Simulation summary

Zr3Te5Se (R3) by HSE06+D3(BJ) → calculated band gap Eg 0.00 eV
Ga2CS (I-42d), (100)-plane biaxial strain: -1.2% by DFT (PBEsol) → calculated band gap Eg 1.51 eV
CsLaTe2 (P63/mmc) by r2SCAN meta-GGA → calculated band gap Eg 2.04 eV
ordered In2S0.5Se0.5 (C2/m) by r²SCAN-L → calculated band gap Eg 0.00 eV
YNiInSi2 (I-4m2) by HSE06 hybrid DFT → calculated band gap Eg 0.00 eV
Pb3SSe2 (C2/m) by WC → calculated band gap Eg 0.16 eV
BaScAgS2Se (Cmcm) by evGW@r²SCAN → calculated band gap Eg 2.79 eV
Au2SbSe (Cm) by HSEsol → calculated band gap Eg 0.00 eV